LiSrP (P-6m2)
functional: r2SCAN shifted to the HSE06 gap
refractive index at 589 nm (across c): 3.04
refractive index at 589 nm (along c): 3.52

Tl3Ag(SeO4)2 (P-3m1, trigonal)
functional: r2SCAN shifted to the HSE06 gap
refractive index at 589 nm (across c): 2.02
refractive index at 589 nm (along c): 2.08

MgCo2V2O8 (C2/m)
functional: r2SCAN+U shifted to the HSE06 gap
refractive index at 589 nm (at 7° from a): 2.20
refractive index at 589 nm (along b): 2.23
refractive index at 589 nm (nearly perpendicular to the ab plane): 2.32

Rb3K2NpO6 (C2/m, monoclinic)
functional: r2SCAN shifted to the HSE06 gap
refractive index at 589 nm (along a): 1.84
refractive index at 589 nm (along b): 1.84
refractive index at 589 nm (perpendicular to the ab plane): 1.86

RbLa(NH2)4 (C2/c, monoclinic)
functional: r2SCAN shifted to the HSE06 gap
refractive index at 589 nm (at 48° from a): 1.65
refractive index at 589 nm (at 21° from c): 1.68
refractive index at 589 nm (along b): 1.70

Na(N2H4)2(BH4) (Cc, monoclinic)
functional: r2SCAN shifted to the HSE06 gap
refractive index at 589 nm (along b): 1.53
refractive index at 589 nm (at 34° from a): 1.53
refractive index at 589 nm (at 45° from c): 1.55

SrWN3 (P1, triclinic)
functional: r2SCAN shifted to the HSE06 gap
refractive index at 589 nm (at 33° from c): 2.63
refractive index at 589 nm (at 43° from a): 3.11
refractive index at 589 nm (at 49° from a): 3.28

CaFeSnF6 (P4_2nm, tetragonal)
functional: r2SCAN+U shifted to the HSE06 gap
refractive index at 589 nm (across c): 1.66
refractive index at 589 nm (along c): 1.67